Sc4BiAs2 (space group P21/m), Sb substituting for Bi, 1 in 4 by HSE06 hybrid DFT -> N(E) within ~0.4 eV of EF 0.437 states/eV per atom
rhombohedral LiMgH3 (space group R-3, No. 148) by HSE06 hybrid DFT -> heat of formation -0.3 eV atom⁻¹
alpha-TeO2 (space group P41212), Re substituting for Te, 1 in 8 by DFT (PBEsol) (remark: doubtful: the result may have an error that comes from the set-up or the analysis) -> highest spin moment of any atom 1.493 μB
Sc4Ru2PdGa (space group R-3m) by DFT (PBEsol) -> single-crystal elastic constant C33 212.5 GPa, single-crystal elastic constant C44 45.74 GPa, Voigt-Reuss-Hill Poisson ratio ν_VRH 0.340, polycrystalline longitudinal elastic wave velocity vl 5.336 km/s, polycrystalline shear wave velocity 2.627 km/s, ΘD (elastic) 343.4 K
orthorhombic BaYTeSeH (space group Pmmm, No. 47) by SG4 -> volume 28 Å3/atom
Sr2RuH6 (space group Fm-3m), (110) surface, 10.6 Å film by HISS -> electron affinity (EA) 1.7 eV
tetragonal ordered InAs0.875Sb0.125 (space group P-4m2, No. 115) by r2SCANh -> computed widest DOS gap near the Fermi level EF 0.450 eV, computed ε(lowest unoccupied) − ε(highest occupied) 0.450 eV
cubic Ti4Co7Ge6 (space group Im-3m, No. 229) by r2SCAN meta-GGA (remark: doubtful: the average over energy may be far from the value at the Fermi level itself, and can even change the other way) -> N(E) within ~0.4 eV of EF 0.744 states/eV per atom